Simulation summary

Formula & Symmetry & Functional & Result \\
\hline
orthorhombic RhGeTe & Pbca & r²SCAN & density-of-states mass of conduction electrons 0.59 mₑ; N$_C$ (300 K) 1.2e+19 cm^-3; gap to the next-higher conduction band 0.24 eV; hole effective mass m$_h$* 0.51 mₑ; hole DOS effective mass 1.8 mₑ; effective density of states in the valence band at 300 K 6.2e+19 cm^-3 \\
Hf2BC & Cmcm & r²SCAN & cell volume per atom 12.8 Å³/atom \\
tetragonal Co$_6$FeMo & P4/mmm & r²SCAN & E$_f$ 0.13 eV atom⁻¹ \\
LaNi2ZnAl4 & Immm & r²SCAN & average interband dielectric loss factor ε″ over the 800–2500 nm band 34 \\
monoclinic Ti$_2$ZrHfN$_4$ & P2/m & r²SCAN & principal component of the electric field gradient at the hafnium site -1.47 ×10²¹ V/m²; Hf-site field-gradient asymmetry parameter 0.64; Hf quadrupolar coupling constant C$_Q$ (absolute value) 120 MHz; highest-frequency Hf NQR line 24.6 MHz; principal component of the electric field gradient at the zirconium site 0.43 ×10²¹ V/m²; Zr-site field-gradient asymmetry parameter 0.89 \\
CuAgZn & C2/m & r²SCAN & principal component of the electric field gradient at the copper site 0.77 ×10²¹ V/m²; Cu-site field-gradient asymmetry parameter 0.50; Cu quadrupolar coupling constant C$_Q$ (absolute value) 4.11 MHz; highest-frequency Cu NQR line 2.14 MHz; principal component of the electric field gradient at the silver site -1.28 ×10²¹ V/m²; Ag-site field-gradient asymmetry parameter 0.41 \\
orthorhombic CdNa$_2$Te$_2$ & Ibam & r2SCAN+rVV10 & NN Cd–Te separation 2.86 Å; NN Na–Te separation 3.10 Å \\
monoclinic Ga$_2$Zn$_3$Y & C2/m & r²SCAN & Im ε$_{inter}$ at ħω = 3 eV 23; Im ε$_{inter}$ at ħω = 5 eV 7.1 \\
orthorhombic GaPtLa & Pnma & r²SCAN & Im ε$_{inter}$ at ħω = 3 eV 11; Im ε$_{inter}$ at ħω = 5 eV 9.5 \\
orthorhombic PtPdMg$_2$ & Cmmm & r²SCAN & Pd quadrupolar coupling constant C$_Q$ (absolute value) 72.7 MHz; highest-frequency Pd NQR line 20.5 MHz \\
orthorhombic Co$_2$YCaSi$_4$ & Amm2 & r²SCAN & perceptual lightness L* 68; a* 9; CIE 1976 b* coordinate -2; C*$_{ab}$ 9 \\
orthorhombic Sr(OH)$_2$·H$_2$O & Pmc2$_1$ & r2SCAN+rVV10 & CB effective mass m$_n$* within the layers 0.50 mₑ; density-of-states mass of conduction electrons 0.50 mₑ; N$_C$ (300 K) 8.9e+18 cm^-3; gap to the next-higher conduction band 1.80 eV; hole effective mass m$_h$* 3.9 mₑ; hole mass m$_h$ along the layers 2.7 mₑ \\
cubic Sn$_4$Na$_3$Cl$_{12}$ & Im$\bar{3}$ & r2SCAN+rVV10 & NN Na–Cl separation 2.75 Å; NN Sn–Cl separation 2.75 Å \\
orthorhombic RhAlSe$_3$ & Pnma & r²SCAN & E$_f$ -0.76 eV atom⁻¹ \\
rhombohedral Cu$_2$Co$_{15}$La$_2$ & R$\bar{3}$m & r²SCAN & number of 5d electrons per lanthanum atom in filled states 2.6; DOS-weighted average of E − E$_F$ over occupied La 5d states -2.82 eV; number of 4f electrons per lanthanum atom in filled states 0.2; DOS-weighted average of E − E$_F$ over occupied La 4f states -1.94 eV; number of 3d electrons per cobalt atom in filled states 7.7; DOS-weighted average of E − E$_F$ over occupied Co 3d states -2.78 eV \\
tetragonal CuCoYSi$_2$ & I$\bar{4}$m2 & r²SCAN & principal component of the electric field gradient at the yttrium site 0.36 ×10²¹ V/m²; Y-site field-gradient asymmetry parameter 0.00; principal component of the electric field gradient at the cobalt site -3.84 ×10²¹ V/m²; Co-site field-gradient asymmetry parameter 0.00; Co quadrupolar coupling constant C$_Q$ (absolute value) 39.0 MHz; highest-frequency Co NQR line 8.36 MHz \\